PbBiO2Br (I4mm) by r2SCAN+rVV10 → ρ 8.65 g/cm^3, energy above the convex hull of competing phases 12 meV atom⁻¹, cohesive energy 3.91 eV atom⁻¹
Zr2N (#162) by r2SCAN → ρ 6.79 g/cm^3, energy above the convex hull of competing phases 55 meV atom⁻¹, cohesive energy 6.72 eV atom⁻¹, DOS at the Fermi level 0.74 per eV per atom